With optB88-vdW//rev-vdW-DF2, we obtain for SiH$_2$Cl$_2$* dissociation into SiHCl$_2$* and H* on the Si-terminated C49-TiSi$_2$(021) surface (a < c < b) (remark: the same calculation in rev-vdW-DF2 missed its lab check; no saddle was found on the path) an activation energy along the proposed path, from the adsorbed reactant of 0.09 eV and a highest energy on the proposed pathway, relative to the vapour-phase reactant of -0.32 eV.
Calculations on an H atom (of a hydroxyl; nearest O at 0.972 and 2.28 Å; its O has Ga at 1.90 Å (which has 4 O), Zn at 2.07 Å (5 O), In at 2.52 Å (5 O)) at interstitial H (charge -1; as a hydroxyl; nearest metals Ga at 2.5 Å, Zn at 2.5 Å, Ga at 2.9 Å, Zn at 2.9 Å and Zn at 3.2 Å) in low-density a-InGaZnO$_4$ (ρ = 4.75 g/cm³) with HSE06 on r2SCAN geometries (remark: such values missed their lab check, which had only other elements; a learned potential made the glass; metals trap two of the electrons, and in HSE06 such forms are almost never as stable as charge +1; includes a lasting rearrangement of the glass) yield an electric quadrupole coupling constant C_Q of the ²H nucleus of 0.280 MHz and an EFG tensor asymmetry of 0.05.
With B2GP-PLYP-D3(BJ)//ωB97X-D3(BJ), we obtain for the gas-phase EI fragmentation LaOF + e⁻ → [LaF]⁺ + O + 2e⁻ (remark: not checked against measurements) a thermodynamic threshold energy at 0 K of 12.88 eV.
With PBEsol ΔSCF on r2SCAN+rVV10 geometries, we obtain for a Si atom (bonded to 3 Cl and Si, and to N of the surface) of intact adsorbed Si2Cl6 on amorphous Si3N4 with 4.3 NH2 and 4.3 NH per nm² (coverage 0.86 per nm²) (remark: not checked against measurements; one small patch, and a learned potential made the glass; the surface is metastable, as it has a lower form) a Si 2p3/2 XPS chemical shift referenced to the Si atom bonded to Si and 3 Cl in the free Si$_2$Cl$_6$ molecule of -2.59 eV.
Calculations on the IrO$_2$⁺ + OH⁻ channel in the electron-impact ion-pair dissociation of gas-phase IrO$_2$(OH) with r2SCAN-D4//ωB97X-D3(BJ) (remark: not checked against measurements) yield a thermodynamic threshold energy at 0 K of 12.65 eV.
With PBEsol with a finer k-mesh on r2SCAN+rVV10 geometries, we obtain for a shorted capacitor of polar (Pca21) Hf0.5Zr0.5O2 (001) between Cu(001) electrodes (8 cation planes thick, ordered alloy, fcc Cu strained to fit the film, abrupt single-domain model, polarization counted from cubic fluorite) (remark: the same calculation in HSE06 missed its lab check) an electron barrier height for polarization directed away from the interface of 1.62 eV, an n-type Schottky barrier with polarisation pointing towards the interface of 1.68 eV, a p-type Schottky barrier with polarisation pointing away from the interface of 2.41 eV and a hole Schottky barrier height with polarization pointing toward the interface of 2.35 eV.
With B3LYP-D4/C-PCM, we obtain for the intermediate in the aqueous oxidation of the Si-Si bond of SiH3-SiH3 (a cluster model of silicon) by H2O2 with NH3 (3 further explicit waters, etchant at 1 mol/L, its parts already together, multistep oxidation; at this point: adduct) a Si–Si_LG distance (LG: leaving group) of 2.360 Å, an interatomic distance between Si and O in the new bond of 2.032 Å and a ∠(new ligand–central atom–leaving group) of 84 deg.
With rev-vdW-DF2, we obtain for the reaction Hhfac* → hfac* + H* on Al-terminated θ-CuAl2(001) (Hhfac: hexafluoroacetylacetone (enol), hfac: hexafluoroacetylacetonate) an oxygen-hydrogen distance in the activated complex (bond being broken) of 1.22 Å, an absolute value of the transition-state imaginary frequency, frozen slab of 1089 1/cm, a net Bader charge of the adsorbate at the transition state of -2.52 e and a ZPE correction to E$_a$,fwd of -0.13 eV.
Calculations on an N vacancy near the interface of Si3N4 on the polar faces of Al0.25Ga0.75N (0.8 Å into the Al0.25Ga0.75N from interface 2, the N face, (000-1), of Al0.25Ga0.75N against Si3N4, at a site bonded to 3 Ga + 1 Si) with HISS (remark: one site in one model; one charge is only metastable; the same calculation in HSE06 missed its lab check) yield an energy of the -1/-2 transition level relative to the valence-band edge of Al$_{0.25}$Ga$_{0.75}$N of 4.61 eV.
Calculations on the cleavage of the Si–Ge bond by aqueous HF$_2$⁻ in the SiH$_2$(OH)-GeH$_3$ cluster model of SiGe (3 added explicit waters, c(etchant) = 1 mol/L, along the associative path) with LC-ωPBE-D3(BJ)/SMD//B3LYP-D4 (remark: this method missed its lab check; the change with temperature is unreliable; ωB97M-V's barriers for Ge and SiGe are far above those from measured etch rates) yield a log10 of the Eyring rate constant per bond (s⁻¹) at 80 °C and 1 M etchant of 1.2.
With r2SCAN+rVV10, we obtain for a short-circuited metal-insulator-metal stack (metal: Au(111), insulator: wurtzite Al$_{0.67}$Sc$_{0.33}$N(0001)) (t = 8 cation layers, ordered zigzag chains of minority cations, fcc Au strained to film, monodomain, abrupt interfaces, layers numbered along +P) (remark: not checked against measurements; an electrode reconstructed) an out-of-plane component of the cation–anion relative polar displacement for cation layer 7 of 0.46 Å and an out-of-plane component of the cation–anion relative polar displacement for cation layer 8 of 0.52 Å.
Calculations on randomly placed Si atoms on Zr sites in ZrSi2 (space group Cmcm) (2.9 per 100 lattice sites, or 9% of the Zr sites, atoms at rest, averaged over directions) with r2SCAN + Kubo-Greenwood on PBEsol geometries (remark: not checked against measurements; many defects may have changed form on relaxing) yield a residual electrical resistivity of 104 μΩ·cm and a ρ$_{res}$/c (c = defect concentration) of 35 μΩ cm per % of sites.
With r2SCAN molecular dynamics, we obtain for the C knock-on in silicon carbide (SiC) (space group F-43m, no. 216) (4 Si nearest neighbours, 184-atom supercell at 0 K, initial velocity ~3° from [-1-1-1] and 3° from the vector to one of those neighbours, aimed to miss the Si atom 1.9 Å ahead by 0.1 Å) (remark: not checked against measurements) an excess energy of the relaxed damaged cell over the undamaged cell following a recoil of 46.9 eV of 14.46 eV and an excess energy of the relaxed damaged cell over the undamaged cell following a recoil of 51.4 eV of 21.74 eV.
With PBE0-D3(BJ)//ωB97X-D3(BJ), we obtain for the gas-phase dissociation SnMe3(SiCl3) → SnMe3 + SiCl3 (remark: not checked against measurements) a 0 K bond dissociation energy of 2.96 eV.
Calculations on the aqueous cleavage of the Si-O bond of Si(CH2NH2)(OH)2-OSiH3 (a cluster model of a low-k film or a silane's monolayer) by HF (3 added explicit waters, c(etchant) = 1 mol/L, along the associative path) with ωB97M-V/SMD//B3LYP-D4 (remark: this method missed its lab check) yield a complexation free energy at 25 °C (reactant complex minus separated reactants) of -52.0 kJ mol⁻¹, a ΔG of TS1 for Si-F bond formation at 25 °C with respect to the separate reactants of -28.0 kJ mol⁻¹, a Gibbs free energy of the intermediate (adduct) relative to the separated reactants at 25 °C of -44.6 kJ mol⁻¹, a free energy of the second transition state (Si–O bond breaking) relative to the isolated reactants at 25 °C of -4.6 kJ mol⁻¹ and a product-complex free energy at 25 °C, referenced to the free reactants of -27.9 kJ mol⁻¹.
Calculations on the reaction cyclo[CH2CH2CH2CHCH]* → cyclo[CH2CH2CHCHCH]* + H* on Ni/Si-terminated NiSi(111) with rev-vdW-DF2 (remark: this method missed its lab check) yield a reaction barrier measured from the adsorbed reactant of 1.17 eV and a transition-state level on the energy profile, with the gas-phase reactant as zero of -0.57 eV.
With RPBE, we obtain for HCl on the clean Ta-terminated (0001) surface of θ-TaN (coverage 1.12 per nm², reacted: split into Cl (on Ta) and H (on Ta), 1 Cl-H bond opened) (remark: the same calculation in r2SCAN+rVV10 missed its lab check; the surface is metastable, as it has a lower form; other products may be lower) an energy of reactive adsorption from the gas phase, negative for exothermic adsorption of -3.45 eV.
With RPBE + dilute-defect thermodynamics, we obtain for aluminum on the yttrium site (Al$_{Y}$) in Al-Y compound Al$_3$Y (space group P6$_3$/mmc, no. 194) (remark: not checked against measurements) an effective E$_f$ of the defect in stoichiometric material at low T of 1.46 eV.
With r2SCAN-D4//PBE0-D3(BJ), we obtain for the gas-phase reaction MoO2Cl2 + SiH4 → MoO2HCl + SiH3Cl (remark: not checked against measurements) an enthalpy change of the reaction at 298 K of 58.0 kJ mol⁻¹.
With r2SCAN+rVV10, we obtain for Ca/Zr co-doped rocksalt AlN with 8.33% Ca and 8.33% Zr on the cation sites (stress-free, Al$_{40}$Ca$_4$Zr$_4$N$_{48}$ SQS supercell, one configuration) a cell volume per cation of 18.27 Å3.
Calculations on pseudomorphic Rh on Pt(111) with RPBE (remark: the same calculation in r2SCAN+rVV10 missed its lab check on wetting) yield a film growth energy per atom for ML 1 with unstrained bulk metal as the reference (negative sign = wetting) of 0.33 eV, an energy cost per atom of growing monolayer 2 from strain-free bulk metal of -0.04 eV, an energy cost per atom of growing monolayer 3 from strain-free bulk metal of 0.02 eV, a Δγ for the first monolayer, bulk-metal reference of 0.77 J m⁻², an E$_b$(1 ML) = (E$_{slab}$ + N E$_{atom}$ − E$_{ML}$/slab)/N of 4.66 eV and a subsurface burial energy of the first monolayer, per atom (negative if burial is favored) of -0.37 eV.
With ωB97M-V//ωB97X-D3(BJ), we obtain for gas-phase fragmentation of the SiClBr$_2$⁻ anion to SiClBr⁻ and atomic bromine (remark: not checked against measurements) a dissociation energy at 0 K of 3.90 eV.
Calculations on TlCu$_6$S$_4$ (thallium copper sulfide) (space group I4/mmm, no. 139) (relaxed using the r2SCAN functional) with DFT-r2SCAN yield a Fermi velocity averaged over the Fermi surface of 2.57 ×10⁵ m/s.
With HSE06 on r2SCAN geometries, we obtain for a Ga atom (bonded to 4 O; 3.18 Å from the defect) at interstitial H (charge -1; as a hydroxyl; nearest metals Ga at 2.7 Å, Zn at 2.7 Å, In at 2.9 Å, In at 2.9 Å and In at 3.1 Å) in amorphous multicomponent oxide with In, Ga and Zn cations in a mole ratio of 2:2:1 (remark: such values missed their lab check; a learned potential made the glass; metals trap two of the electrons, and in HSE06 such forms are almost never as stable as charge +1) a NQCC C_Q for Ga-71 of -12.7 MHz.
With B2GP-PLYP-D3(BJ)//ωB97X-D3(BJ), we obtain for the AlCl(OH) + OH dissociation channel of the isolated AlCl(OH)$_2$ molecule (remark: not checked against measurements) a 0 K bond dissociation energy of 5.44 eV.
With DFT-HSE06, we obtain for interstitial Sc in diamond cubic Si (space group Fd-3m) (net spin 1 μB at charge +2 and 2 μB at charge +1) (remark: the spin is unsure) a (+2/+1) thermodynamic transition level above the valence band edge of 0.55 eV and a (+2/+1) thermodynamic transition level below the conduction band edge of 0.59 eV. When Si (Fd-3m) is measured, the defect level below the conduction band is 0.5 eV (for Sc, double donor, interstitial).
With HSE06 on r2SCAN geometries, we obtain for a Zn atom (bonded to 4 O; 3.13 Å from the defect) at interstitial H (charge -1; as H on metal; nearest metals Zn at 1.7 Å, In at 2.0 Å, In at 2.6 Å, Zn at 3.0 Å and Ga at 3.1 Å) in amorphous multicomponent oxide with In, Ga and Zn cations in a mole ratio of 5:1:6 (remark: such values missed their lab check; a learned potential made the glass; usually not the lowest form at this charge) a QCC C_Q for Zn-67 of 32.2 MHz.
With r2SCAN molecular dynamics, we obtain for the recoil ejection of F from the surface of initially bare Cu(111), then modified (added F: 4.6 per nm²) (kick along the outward normal to the F atom, which has 3 F-Cu bonds to the surface and is outermost, 0.66 nm² cell at 0 K) (remark: this method missed its lab check on differences between elements' cohesive energies; the fragment may still share charge with the slab where its flight was stopped) a threshold recoil energy E$_{th}$ of 4.16 eV and an E$_{th}$(recoil)/E$_{removal}$(frozen atoms) of 1.03.
With HSE06-D3(BJ)//r2SCAN+rVV10, we obtain for the reaction [CH3O3S]* + Mo(CO)6 → [CH3O3S]Mo(CO)5* + CO at a full inhibitor layer of methanesulfonic acid (bound by MeSO3H + OH* → CH3SO3* + H2O; 3.4 per nm²), less one molecule per cell, on amorphous SiO$_2$ surface bearing 4.1 OH groups per nm² (1.45 nm² supercell) (remark: not checked against measurements; one patch of a glass that a learned potential made; the slab has a lower form) a transition-state level, with the zero of energy at the separated reactants of 0.68 eV, an energy barrier with respect to the adsorbed state of 1.64 eV, a reaction energy from the separated reactants to the adsorbed products of 0.30 eV and a ΔE$_{rxn}$ (separated reactants → separated products) of 0.50 eV.
With DFT-r2SCAN, we obtain for S substituting for Si at the coincidence interface of Pnma NiSi(010) with Ta-terminated WC-type TaN(0001) (1 solute per 1.42 nm², 5:19 surface unit cell match, twist angle 7.4°, TaN strain 3.5% and -3%) (remark: this method missed its lab check; an idealized interface, with no sites tried inside the TaN; the fracture surfaces are metastable; the host has moments that may be an artifact; the conductor would break within itself first) a solute-induced change in the work of separation per solute atom in the Rice-Wang model, solute on the TaN side after fracture (negative = embrittling) of -2.59 eV and an areal change in work of separation caused by the solute (negative if embrittling), solute on the TaN fracture surface of -0.29 J m⁻².
With DFT-HSE06, we obtain for Cl on C's site in C (space group Fd-3m) (charge -1, spin 1, about C2v symmetry, nucleus: C with 4 C at 1.53 to 1.55 Å, 2.33 Å from the atom with the most spin, mean of 2 alike) an A(¹³C) principal value (smallest in magnitude) of 8.41 MHz, a ¹³C hyperfine tensor eigenvalue with the second-largest absolute value of 8.73 MHz, a largest-magnitude principal value of the ¹³C hyperfine tensor of 11.0 MHz and a core-polarization contribution to the ¹³C isotropic hyperfine coupling constant of -0.39 MHz.
Calculations on the gas-phase dissociation AlCl(OEt) → Al(OEt) + Cl with B2GP-PLYP-D3(BJ)//ωB97X-D3(BJ) (remark: not checked against measurements) yield a 0 K bond dissociation energy of 2.98 eV.